First-principles data

LAK ΔSCF on r²SCAN geometries run on indium gallium oxide (amorphous, 1 In per 2 Ga), Ga atom (neighbours O at 1.78, 1.90 and 1.97 Å; H at 1.54 Å; nearest metal Ga at 2.94 Å; 1.54 Å from the defect) at an O vacancy with one H 4.3 Å away (charge +1; as H on metal; the missing O was bonded to 1 In and 2 Ga; the metals nearest to the vacant site are Ga at 1.9 Å, In at 2.0 Å, Ga at 2.3 Å, In at 2.9 Å and Ga at 3.5 Å) (remark: not checked against measurements; a learned potential made the glass; without the cell's charged background, about 0.2 eV higher per unit of positive charge) finished: ΔE_B(Ga 2p) with respect to the pristine-film Ga average = -0.02 eV
HSE06 ΔSCF on r²SCAN geometries run on indium gallium oxide (amorphous, 1 In per 5 Ga), Ga atom (neighbours O at 1.86, 1.88 and 1.92 Å; H at 1.54 Å; nearest metal Ga at 3.16 Å; 1.54 Å from the defect) at an O vacancy holding one H (charge -1; as H on metal; the missing O was bonded to 1 In and 2 Ga; nearest metals Ga at 1.7 Å, In at 1.9 Å, Ga at 2.1 Å, Ga at 3.1 Å and Ga at 3.6 Å) (remark: not checked against measurements; a learned potential made the glass; metals trap two of the electrons, and in HSE06 such forms are almost never as stable as charge +1; without the cell's charged background, about 0.2 eV higher per unit of positive charge) finished: ΔE_B(Ga 2p) with respect to the pristine-film Ga average = -0.28 eV
LAK ΔSCF on r²SCAN geometries run on amorphous 1:4:1 indium-gallium-zinc oxide, Ga atom (neighbours O at 1.83, 1.85, 1.85 and 1.95 Å; nearest metal Ga at 3.07 Å), defect-free, quenched sample 7 (remark: not checked against measurements; a learned potential made the glass) finished: ΔE_B(Ga 2p) with respect to the pristine-film Ga average = 0.37 eV
HSE06 ΔSCF on r²SCAN geometries run on amorphous-phase Ga2O3, Ga atom (neighbours O at 1.86, 1.95, 1.97 and 2.09 Å; H at 1.65 Å; nearest metal Ga at 2.95 Å; 1.65 Å from the defect) at an O vacancy holding one H (charge +1; as H on metal; the missing O was bonded to 3 Ga; nearest metals Ga at 1.9 Å, Ga at 2.1 Å, Ga at 2.1 Å, Ga at 3.0 Å and Ga at 3.2 Å) (remark: not checked against measurements; a learned potential made the glass; without the cell's charged background, about 0.2 eV higher per unit of positive charge) finished: ΔE_B(Ga 2p) with respect to the pristine-film Ga average = -0.14 eV
PBEsol ΔSCF on r²SCAN geometries run on wurtzite GaN (P63mc), Sc on Ga's site next to interstitial H, charge +1, atom: Ga with 4 N at 1.91 to 2.05 Å, 2.1 Å from the defect (remark: such values missed their lab check, which had only other elements) finished: Ga 2p binding energy shift with respect to the pristine bulk = 0.76 eV
r²SCAN ΔSCF run on indium gallium oxide (amorphous, 2 In per 1 Ga), Ga atom (neighbours O at 1.82, 1.86 and 1.94 Å; H at 1.66 Å; nearest metal In at 3.16 Å; 1.66 Å from the defect) at an O vacancy holding one H (charge +1; as H on metal; the missing O was bonded to 2 In and 1 Ga; nearest metals Ga at 1.9 Å, In at 2.1 Å, In at 2.4 Å, Ga at 3.0 Å and In at 3.1 Å) (remark: not checked against measurements; a learned potential made the glass; without the cell's charged background, about 0.2 eV higher per unit of positive charge) finished: ΔE_B(Ga 2p) with respect to the pristine-film Ga average = 0.38 eV
LAK ΔSCF on r²SCAN geometries run on amorphous 2:3:1 indium-gallium-zinc oxide, Ga atom (neighbours O at 1.87, 1.87, 1.97 and 2.01 Å; H at 1.69 Å; nearest metal Ga at 3.19 Å; 1.69 Å from the defect) at an O vacancy with one H 4.2 Å away (charge -1; as H on metal; the missing O was bonded to 2 In and 2 Ga; the metals nearest to the vacant site are In at 1.6 Å, Zn at 1.8 Å, Ga at 1.9 Å, Ga at 3.1 Å and Ga at 3.6 Å) (remark: not checked against measurements; a learned potential made the glass; it may ionize in a larger cell; metals trap two of the electrons, and in HSE06 such forms are almost never as stable as charge +1; without the cell's charged background, about 0.2 eV higher per unit of positive charge) finished: ΔE_B(Ga 2p) with respect to the pristine-film Ga average = -0.75 eV
PBEsol ΔSCF on HSE06 geometries run on Al2O3 on In3GaZn2O8 (both amorphous), Ga atom (bonded to 3 O at 1.83 to 1.90 Å and 1 N at 1.91 Å; bonded to the added N; 0.4 Å into the amorphous In3GaZn2O8 from the interface) at an O vacancy with added NH (charge 0; 1.1 Å into the amorphous In3GaZn2O8 from the interface) in a stack (remark: atoms' shifts narrowly missed their lab check; one small model of the interface) finished: Ga 2p core-level shift relative to the same atom in the defect-free structure = -0.23 eV, initial-state Ga 2p binding energy shift relative to the same atom in the defect-free structure = -0.09 eV, final-state (screening) contribution to the Ga 2p binding energy shift relative to the same atom in the defect-free structure = -0.14 eV
r²SCAN ΔSCF on HSE06 geometries run on HfO2 on In3GaZn2O8 (both amorphous), Ga atom (bonded to 4 O at 1.80 to 1.94 Å; 3.7 Å from the defect's centre; 1.1 Å into the amorphous In3GaZn2O8 from the interface) at an O vacancy with added 2 H (charge +4; 0.3 Å into the amorphous In3GaZn2O8 from the interface) in a stack (remark: atoms' shifts narrowly missed their lab check; one small model of the interface; includes a wider rearrangement of the stack; the passivant doesn't stay bonded at the defect) finished: Ga 2p core-level shift relative to the same atom in the defect-free structure = 0.84 eV
PBEsol ΔSCF on HSE06 geometries run on amorphous HfO2 on amorphous InGaZn4O7, Ga atom (bonded to 3 O at 1.86 to 1.92 Å and 1 N at 1.87 Å; bonded to the added N; 0.6 Å into the amorphous InGaZn4O7 from the interface) at an O vacancy with added N (charge -1; 0.9 Å into the amorphous InGaZn4O7 from the interface) in a stack (remark: atoms' shifts narrowly missed their lab check; one small model of the interface) finished: Ga 2p core-level shift relative to the same atom in the defect-free structure = -0.42 eV, initial-state Ga 2p binding energy shift relative to the same atom in the defect-free structure = -0.22 eV, final-state (screening) contribution to the Ga 2p binding energy shift relative to the same atom in the defect-free structure = -0.20 eV
r²SCAN ΔSCF run on amorphous In-Ga oxide (In:Ga = 1:1), Ga atom (with a share of the trapped electrons; neighbours O at 1.91, 1.93 and 1.98 Å; nearest metal Ga at 2.45 Å; 2.26 Å from the defect) at an O vacancy holding one H (charge -1; as H on metal; the missing O was bonded to 2 In and 2 Ga; nearest metals Ga at 2.3 Å, In at 2.3 Å, Ga at 2.5 Å, In at 2.7 Å and Ga at 2.8 Å) (remark: not checked against measurements; a learned potential made the glass; it may ionize in a larger cell; metals trap two of the electrons, and in HSE06 such forms are almost never as stable as charge +1; without the cell's charged background, about 0.2 eV higher per unit of positive charge) finished: ΔE_B(Ga 2p) with respect to the pristine-film Ga average = -1.02 eV
HSE06 ΔSCF on r²SCAN geometries run on amorphous 4:1:1 indium-gallium-zinc oxide, Ga atom (neighbours O at 1.82, 1.85, 1.88 and 1.90 Å; nearest metal Zn at 2.90 Å; 2.59 Å from the defect) at interstitial H (charge +1; as a hydroxyl; nearest metals Ga at 2.6 Å, In at 2.6 Å, In at 2.8 Å, In at 3.0 Å and In at 3.3 Å) (remark: not checked against measurements; a learned potential made the glass; the structure isn't a minimum in HSE06; includes a lasting rearrangement of the glass; without the cell's charged background, about 0.2 eV higher per unit of positive charge) finished: ΔE_B(Ga 2p) with respect to the pristine-film Ga average = 0.37 eV
HSE06 ΔSCF on r²SCAN geometries run on gallium zinc oxide (amorphous, 5 Ga per 1 Zn), Ga atom (with a share of the trapped electrons; neighbours O at 1.92, 1.98 and 2.09 Å; nearest metal Zn at 2.47 Å; 3.84 Å from the defect) at interstitial H (charge -1; as a hydroxyl; nearest metals Ga at 2.5 Å, Zn at 2.6 Å, Ga at 2.7 Å, Zn at 2.8 Å and Ga at 3.0 Å) (remark: not checked against measurements; a learned potential made the glass; metals trap two of the electrons; without the cell's charged background, about 0.2 eV higher per unit of positive charge) finished: ΔE_B(Ga 2p) with respect to the pristine-film Ga average = -0.62 eV
HSE06 ΔSCF on r²SCAN geometries run on amorphous In-Ga-Zn oxide (In:Ga:Zn = 2:1:2), Ga atom (neighbours O at 1.83, 1.87 and 1.88 Å; H at 1.58 Å; nearest metal In at 3.04 Å; 1.58 Å from the defect) at an O vacancy holding one H (charge -1; as H on metal; the missing O was bonded to 1 Ga and 3 Zn; nearest metals Zn at 1.7 Å, Ga at 2.1 Å, Zn at 2.5 Å, Zn at 2.8 Å and In at 2.8 Å) (remark: not checked against measurements; a learned potential made the glass; it may ionize in a larger cell; metals trap two of the electrons, and in HSE06 such forms are almost never as stable as charge +1; without the cell's charged background, about 0.2 eV higher per unit of positive charge) finished: ΔE_B(Ga 2p) with respect to the pristine-film Ga average = -0.29 eV
HSE06 ΔSCF on r²SCAN geometries run on amorphous In-Ga-Zn oxide (In:Ga:Zn = 2:1:1), Ga atom (with a share of the trapped electrons; neighbours O at 1.94, 2.04 and 2.04 Å; H at 1.73 Å; nearest metal In at 2.66 Å; 1.53 Å from the defect) at an O vacancy holding one H (charge -1; as H on metal; the missing O was bonded to 1 In, 1 Ga and 1 Zn; nearest metals Ga at 1.5 Å, In at 1.9 Å, Zn at 2.4 Å, Ga at 3.4 Å and Ga at 3.6 Å) (remark: not checked against measurements; a learned potential made the glass; it may ionize in a larger cell; metals trap two of the electrons, and in HSE06 such forms are almost never as stable as charge +1; without the cell's charged background, about 0.2 eV higher per unit of positive charge) finished: ΔE_B(Ga 2p) with respect to the pristine-film Ga average = -0.46 eV
HSE06 ΔSCF on r²SCAN geometries run on amorphous InGaZnO4 of low density (5.24 g/cm³), Ga atom (with a share of the trapped electrons; neighbours O at 1.88, 1.90 and 1.91 Å; nearest metal Ga at 2.56 Å; 1.63 Å from the defect) at an O vacancy with one H 2.8 Å away (charge -1; as H on metal; the missing O was bonded to 2 Ga and 2 Zn; the metals nearest to the vacant site are Ga at 1.5 Å, Ga at 1.6 Å, Zn at 2.5 Å, Zn at 2.8 Å and Ga at 3.6 Å) (remark: not checked against measurements; a learned potential made the glass; metals trap two of the electrons, and in HSE06 such forms are almost never as stable as charge +1; without the cell's charged background, about 0.2 eV higher per unit of positive charge) finished: ΔE_B(Ga 2p) with respect to the pristine-film Ga average = -0.39 eV